Calculated properties

| Compound | Case | Method | Remark | C Bader charge (ground state) [e] | Final-state Bader charge of C, including the core-hole charge [e] | Bader electrons gained by the adsorbate upon core-hole creation (overestimates the charge transfer) |
|---|---|---|---|---|---|---|
| HfO2(-111) (monoclinic, fluorinated, F coverage 18.3 nm⁻²) | C atom (bonded to 3 H and C; 1.9 Å above the adsorbate-free surface's top heavy atom) of intact adsorbed ZnEt2, surface coverage 0.76 nm⁻² | r²SCAN on r²SCAN+rVV10 geometries | the surface is metastable, as it has a lower form; a bond of the surface opens | 0.04 | -1.06 | 0.06 |